According to r²SCAN + T-matrix and Boltzmann transport, Nb on C's site in 4H-SiC [P63mc] (4H polytype, quasi-cubic (k) C site, charge +2, 1 unpaired electron, Nb relaxed off the site, no free-carrier scattering, 1e20 defects/cm³, averaged over directions) (remark: this method missed its lab check on dopants that give free carriers; leaves out scattering by the defect's spin or reorientation) has a lattice thermal conductivity at 300 K (with only the defect's mass change) of 175 W/(m K).